CuZrSi in P4/nmm; r2SCAN meta-GGA; main component V_zz of the EFG tensor at Zr 0.72 ×10²¹ V/m²; η_Q(Zr) 0.00; magnitude of C_Q(Zr) 3.07 MHz; maximum zirconium nuclear quadrupole resonance (NQR) frequency 0.921 MHz; main component V_zz of the EFG tensor at Cu -0.89 ×10²¹ V/m²; η_Q(Cu) 0.00
Au₅Ni₂La₄ in P2/m; r2SCAN meta-GGA; main component V_zz of the EFG tensor at Ni 6.20 ×10²¹ V/m²; η_Q(Ni) 0.57; magnitude of C_Q(Ni) 24.3 MHz; maximum nickel nuclear quadrupole resonance (NQR) frequency 12.8 MHz
BiB3O6 in Pca21; r2SCAN meta-GGA; main component V_zz of the EFG tensor at Bi -21.4 ×10²¹ V/m²; η_Q(Bi) 0.32; magnitude of C_Q(Bi) 218 MHz; maximum bismuth nuclear quadrupole resonance (NQR) frequency 36.0 MHz
AlSr₃P₃ in Pnma; r2SCAN+rVV10; main component V_zz of the EFG tensor at Al -1.24 ×10²¹ V/m²; η_Q(Al) 0.36; magnitude of C_Q(Al) 4.38 MHz; maximum aluminum nuclear quadrupole resonance (NQR) frequency 1.28 MHz
Ga₄Rh₅Ge in P4/mmm; r2SCAN meta-GGA; main component V_zz of the EFG tensor at Ge -5.18 ×10²¹ V/m²; η_Q(Ge) 0.00; magnitude of C_Q(Ge) 24.5 MHz; maximum germanium nuclear quadrupole resonance (NQR) frequency 4.09 MHz
GaIn₅Mg₆ in C2/m; r2SCAN meta-GGA; main component V_zz of the EFG tensor at Ga -8.18 ×10²¹ V/m²; η_Q(Ga) 0.02; magnitude of C_Q(Ga) 33.8 MHz; maximum gallium nuclear quadrupole resonance (NQR) frequency 16.9 MHz
Sn₃NiLa₂ in Pmm2; r2SCAN meta-GGA; main component V_zz of the EFG tensor at Ni -2.84 ×10²¹ V/m²; η_Q(Ni) 0.18; magnitude of C_Q(Ni) 11.1 MHz; maximum nickel nuclear quadrupole resonance (NQR) frequency 5.60 MHz
RhLiCs₂I₆ in P-3m1; r2SCAN+rVV10; main component V_zz of the EFG tensor at Cs 4.03 ×10²¹ V/m²; η_Q(Cs) 0.00; magnitude of C_Q(Cs) 0.334 MHz; maximum cesium nuclear quadrupole resonance (NQR) frequency 0.072 MHz; main component V_zz of the EFG tensor at Li 0.018 ×10²¹ V/m²; η_Q(Li) 0.00